monoclinic Ta-Pd-Pt compound Ta2Pd4Pt [C2/m, no. 12] by r²SCAN -> elastic constant (C46) 6.7 GPa
monoclinic Ca-Pt-Au compound Ca3PtAu3 [C2/m, no. 12] by r²SCAN -> volume 23.6 Å³/atom